Calculated properties

In the lab, NaSbSe2 (Fm-3m) shows a band gap of 1.3 eV (298 K, approximate). NaSbSe₂ (#59) was studied in HSE06@PBE, where its theoretical band gap equals 0.44 eV.
Within PBE+SOC, a nanosheet of GeSe (two monolayers stacked with a 180° twist, germanium over hollow sites) is found to have a theoretical band gap of 1.12 eV.